[r2SCAN+rVV10 with HSE06 band edges] ThNi2(10-11)/InS(100) contact (remark: this method failed a lab check: a barrier's change between two metals on one substrate): Schottky barrier height for electrons = -0.09 eV, Schottky barrier height for holes = 1.98 eV
[r2SCAN with HSE06 band edges] amorphous HfSiO4 with a largely disordered Zn3Ti metal gate, with 2 interfacial O atoms per nm² (remark: a learned potential made the glass; doubtful): Schottky barrier height for holes = 4.652 eV
[r2SCAN+rVV10] LaScO3(100)/Li(110) interface (remark: this method failed a lab check: a work of adhesion's change between two substrates): ideal work of separation = 1.14 J/m², W_adh (upper limit 2 × metal surface energy) = 1.10 J/m², contact angle = 0 degrees
[r2SCAN+rVV10] AlP(110) with a ZnSe(110) overlayer: valence band offset ΔE_v (positive if lower in the substrate) = 0.06 eV
[r2SCAN+rVV10] TiGe2(010)/MgPdF6(0001) stack (remark: this method failed a lab check: work of separation): ideal work of separation = 2.63 J/m²
[r2SCAN+rVV10] 4H-type SiC(11−20)/Cd(0001) interface (remark: this method failed its lab check): ideal work of separation = 1.36 J/m², W_adh (upper limit 2 × metal surface energy) = 0.92 J/m², contact angle = 0 degrees
[r²SCAN] crystalline Zr3AlN4 on amorphous HfO2 (remark: a learned potential made the glass; this method failed its lab check): effective gate work function φ_m,eff = 4.916 eV
[r²SCAN] ErSi on AlGaN2(10-10): interfacial energy = 0.56 J/m²
[r2SCAN with HSE06 band edges] CoSi2 on CdSe(10-10) (remark: this method failed a lab check: a barrier's change between two contacts on one III–V crystal; this method failed a lab check: a barrier's change between two nitrides or other such compounds on Si or Ge): Schottky barrier height for electrons = 0.00 eV, Schottky barrier height for holes = 1.42 eV
[r2SCAN with HSE06 band edges] NiSi2/Si(110) contact, with Ga segregation (remark: this method failed its lab check): Schottky barrier height for electrons = 0.53 eV, Schottky barrier height for holes = 0.59 eV
[r²SCAN] amorphous Al2O3 with a Zr3Mo metal gate (remark: a learned potential made the glass; this method failed a lab check: effective work function on HfO₂): effective gate work function φ_m,eff = 3.774 eV
[r2SCAN+rVV10] Pnma YScO3(001) on P-4m2 AlInAs2(100) [zincblende (110)]: ideal work of separation = 1.95 J/m², shortest interatomic distance across the interface = 1.79 Å, potential step due to the interface dipole = -2.14 eV
[r2SCAN+rVV10] CoSi(110)/Ca2Ta2O7(110) stack: shortest interatomic distance across the interface = 1.68 Å, potential step due to the interface dipole = 1.07 eV
[r2SCAN with hybrid band edges] amorphous Al0.6P0.4O1.16N0.5 in contact with 4H-SiC (remark: a learned potential made the glass; this method failed a lab check: barrier for electrons): electron tunneling barrier = 1.893 eV
[a dielectric-dependent hybrid+SOC] β-Ga2O3/β-In0.5Al0.5GaO3 interface (substrate: β-Ga2O3(001)) (remark: this method failed a lab check: barrier for holes): valence band offset ΔE_v (positive if lower in the second layer) = -0.166 eV
[r2SCAN+rVV10] CdCN2(01-12)/BiOCl(001) stack: ideal work of separation = 0.30 J/m², shortest interatomic distance across the interface = 3.02 Å, potential step due to the interface dipole = 0.40 eV
[r²SCAN] Fe3Cr on amorphous HfO2 (remark: a learned potential made the glass; this method failed a lab check: effective work function on HfO₂): effective gate work function φ_m,eff = 4.174 eV
[r2SCAN with HSE06 band edges] SrSi/InGaAs2(001) contact (remark: this method failed its lab check): Schottky barrier height for electrons = -0.58 eV, Schottky barrier height for holes = 1.10 eV
[r2SCAN with hybrid band edges] amorphous Hf0.7Ta0.3O2.15 on monolayer MoSe2 (remark: a learned potential made the glass; this method failed its lab check): electron tunneling barrier = 1.272 eV, hole tunneling barrier = 2.693 eV
[r²SCAN] Sb impurity in W at T = 400 K: grain boundary segregation free energy = -1.827 eV, ΔE_seg (deepest site) = -2.269 eV, misfit volume ΔV = 3.407 Å³
[r2SCAN+rVV10] LaBi(100)/trigonal La2O3(0001) stack: shortest interatomic distance across the interface = 2.23 Å, potential step due to the interface dipole = 0.65 eV
[r2SCAN+rVV10 with HSE06 band edges] monolayer SnSe in contact with Ti(0001) (remark: the sheet didn't stay whole; this method failed a lab check: a barrier's change between two contacts, against spectra): Schottky barrier height for electrons = 0.862 eV, Schottky barrier height for holes = 0.684 eV
[HSE06+SOC] InP/CdSe0.375S0.625 interface (substrate: InP(110)) (remark: this method failed a lab check: barrier for electrons): conduction band offset ΔE_c (positive if lower in the first layer) = -0.227 eV
[dielectric-dependent PBE0] amorphous Nb0.8Pr0.2O2.3 in contact with GaN (remark: a learned potential made the glass; 4f levels left out): computed electronic band gap of the insulating layer = 5.361 eV